DFT results

Sn-substituted perovskite CaTiO3 (1 Sn on Ti sites per 8 formula units), at equilibrium lattice parameters
functional: DFT (LDA)
remark: not checked against measurements
ΔE vs. 0.875 CaTiO3 (perovskite) + 0.125 CaSnO3 (perovskite): 24.7 meV per formula unit